DFT results

- BiSBr in P2_1/m, two-dimensional crystal, 5-layer stack: rVV10 E_vac − E_VBM 6.51 eV
- La2GeI2 in R-3m, two-dimensional crystal, 3-layer stack: hybrid DFT (HSE06) E_vac − E_VBM 5.08 eV
- In2Ga2PSb3 in P3m1, (11-20) surface, 8.7 Å film: DFT (r2SCAN) E_vac − E_VBM 5.05 eV
- rubidium sodium rhodium chloride Rb2NaRhCl6 in P-3m1, (10-10) surface, 6.0-Å-thick slab: hybrid DFT (HSE06) E_vac − E_VBM 6.48 eV
- (010) SrAuSbTe3 surface in P2_1/m, 6.6-Å-thick slab: DFT-PBEsol E_vac − E_VBM 4.44 eV
- (100) InGaSSe surface in Pmn2_1, 11.7-Å-thick slab: DFT (r2SCAN) E_vac − E_VBM 5.76 eV
- (010) GaAl4PAs4 surface in Cm, 4.0-Å-thick slab: GAM E_vac − E_VBM 5.55 eV
- indium gallium aluminum phosphide InGa2Al2P5 in Cm, (010) surface, 5.9-Å-thick slab: HISS E_vac − E_VBM 6.25 eV
- (100) Li2WO4-IV surface, 9.8-Å-thick slab: DFT (r2SCAN) E_vac − E_VBM 5.98 eV
- CuBiO3 in P21/c, (001) surface, 16.7 Å film: r²SCAN+D3(BJ)-ATM E_vac − E_VBM 5.58 eV
- barium bismuth sulfide Ba2Bi2S5 in C2/m, (110) surface, 9.7-Å-thick slab: vdW-DF-cx E_vac − E_VBM 3.95 eV
- hafnium nitride Hf3N4 in R-3m, (11-20) surface, 5.1-Å-thick slab: r²SCAN+D3(BJ) E_vac − E_VBM 3.28 eV
- (11-20) CuPt-ordered Ga2PAs surface, 5.9-Å-thick slab: DFT (r2SCAN) E_vac − E_VBM 5.44 eV
- ZrBrCl, two-dimensional crystal: DFT-PBEsol E_vac − E_VBM 4.40 eV
- BaMg2S3 in Immm, (010) surface, 12.9 Å film: GAM E_vac − E_VBM 4.72 eV
- lead cadmium iodide Pb2CdI6 in P-31m, two-dimensional crystal, 1 monolayer: HSE06+D3 E_vac − E_VBM 6.84 eV
- barium aluminum telluride BaAl2Te4 in P4/nbm, (101) surface, 13.1-Å-thick slab: N12 E_vac − E_VBM 5.01 eV
- RbLiSnF6 in P312, (11-20) surface, 8.1 Å film: DFT-PBEsol E_vac − E_VBM 6.84 eV
- platinum tin molybdenum sulfide PtSnMoS6 in P312, two-dimensional crystal, 1 monolayer: DFT (LDA) (remark: doubtful: the cells may differ in a second way, such as a distortion that only some of them made, so their differences needn't come from the stated change) E_vac − E_VBM 6.15 eV
- francium rubidium niobium telluride Fr2RbNbTe4 in I-42m, (100) surface, 13.8-Å-thick slab: HSEsol (remark: doubtful: the cells may differ in a second way, such as a distortion that only some of them made, so their differences needn't come from the stated change) E_vac − E_VBM 5.25 eV
- (11-20) LiNbO3-type MgTiO3 surface in R3c, 10.1-Å-thick slab: vdW-DF3-opt1 E_vac − E_VBM 7.20 eV
- Ga2SeS in P2/m, sheet, 2 layers: DFT (LDA) E_vac − E_VBM 5.82 eV
- (11-20) CsClF6 surface in R-3m, 5.7-Å-thick slab: DFT (r2SCAN) E_vac − E_VBM 8.08 eV
- magnesium ruthenium oxide MgRuO4 in P2/c, (001) surface, 5.0-Å-thick slab: DFT (r2SCAN) E_vac − E_VBM 5.84 eV